Compound & System & Functional & Remark & Total electron-impact ionization cross section at 15 eV [Å²] & Total electron-impact ionization cross section at 20 eV [Å²] & Total electron-impact ionization cross section at 30 eV [Å²] & Total electron-impact ionization cross section at 50 eV [Å²] & Total electron-impact ionization cross section at 70 eV [Å²] & Total electron-impact ionization cross section at 100 eV [Å²] \\
\hline
gaseous OsF5 & name: osmium pentafluoride & binary-encounter-Bethe (BEB) theory on G0W0 levels//ωB97X-D3(BJ) & not checked against measurements & 0.180 & 1.54 & 4.77 & 8.23 & 9.71 & 10.4 \\
gaseous HfF3(OH) & name: trifluoro(hydroxo)hafnium & binary-encounter-Bethe (BEB) theory on G0W0 levels//ωB97X-D3(BJ) & not checked against measurements & 0.183 & 1.76 & 4.51 & 7.38 & 8.61 & 9.15 \\
gaseous CF3SO3H & name: trifluoromethanesulfonic acid & binary-encounter-Bethe (BEB) theory on G0W0 levels//ωB97X-D3(BJ) & not checked against measurements & 0.278 & 1.77 & 5.31 & 9.38 & 11.1 & 11.8 \\
gaseous NiOF & name: fluorooxonickel & binary-encounter-Bethe (BEB) theory on G0W0 levels//ωB97X-D3(BJ) & not checked against measurements & 0.330 & 1.41 & 3.08 & 4.88 & 5.66 & 6.08 \\
gaseous ClO2F & name: fluorodioxochlorine & binary-encounter-Bethe (BEB) theory on G0W0 levels//ωB97X-D3(BJ) & not checked against measurements & 0.179 & 1.13 & 3.19 & 5.44 & 6.35 & 6.70 \\
gaseous Be(OH)2 & name: dihydroxoberyllium & binary-encounter-Bethe (BEB) theory on G0W0 levels//ωB97X-D3(BJ) & not checked against measurements & 0.520 & 1.64 & 3.38 & 5.05 & 5.57 & 5.64 \\